Calculated properties

the gas-phase ion-pair formation e⁻ + NCl2Br → NClBr⁺ + Cl⁻ + e⁻ was studied in B2GP-PLYP-D3(BJ)//ωB97X-D3(BJ) (remark: not checked against measurements), where its thermochemical threshold energy at 0 K equals 7.69 eV.
the gas-phase ion-pair formation e⁻ + SiF3(dmae) → SiF3⁻ + dmae⁺ (rearranged) + e⁻ (dmae: 2-dimethylaminoethoxo) was studied in ωB97M-V//ωB97X-D3(BJ) (remark: not checked against measurements), where its thermochemical threshold energy at 0 K equals 7.95 eV.